Computed values

We ran r2SCAN+rVV10 on NiB (010) [Cmcm]/AlNbO₄ (001) [C2/m] and found that its shortest interfacial contact distance is 2.15 angstrom and its interfacial dipole is 0.93 eV.
We ran HSE06 + SOC on Si0.96875Sn0.03125/Si0.5Ge0.5 on Si0.84375Ge0.15625(110) and found that its conduction band offset (Si₀.₅Ge₀.₅ relative to Si₀.₉₆₈₇₅Sn₀.₀₃₁₂₅) is 0.160 eV, its valence band offset (Si₀.₉₆₈₇₅Sn₀.₀₃₁₂₅ relative to Si₀.₅Ge₀.₅) is -0.387 eV, its theoretical band gap E_g of Si₀.₉₆₈₇₅Sn₀.₀₃₁₂₅ is 1.030 eV and its theoretical band gap E_g of Si₀.₅Ge₀.₅ is 0.804 eV.
We ran r2SCAN+rVV10 with HSE06 band edges on the Pt (001)/Mg-terminated cubic perovskite-type KMgF₃ (001) interface and found that its Schottky barrier to the conduction band is 5.63 eV.
When the amorphous ZrO₂–Ga₃In interface is calculated with DFT (r2SCAN) (remark: a learned potential made the glass; this method failed a lab check: effective work function on HfO₂), the Φ_m,eff is 4.014 eV.
We ran r2SCAN+rVV10 on ScRh₃ (100) [Pm3̄m]/CuInTe₂ (001) [I4̄2d] and found that its shortest interfacial contact distance is 2.49 angstrom.
When OsP₂ (101) [Pnnm]/LiI (100) [Fm3̄m] is calculated with r2SCAN+rVV10, the work of separation is 0.51 J m⁻², the shortest interfacial contact distance is 2.65 angstrom and the interfacial dipole is 1.20 eV.
We ran r2SCAN+rVV10 on HfZrO₄ (001) [P2₁]/Fe (110) [Im3̄m] (remark: this method missed its lab check) and found that its film electronic permittivity (out-of-plane) is 4.79.
We ran r2SCAN+rVV10 on P63/mmc Mg(10-10) on Fm-3m SnTe(100) (remark: this method failed a lab check: work of separation) and found that its work of separation is 0.84 J m⁻².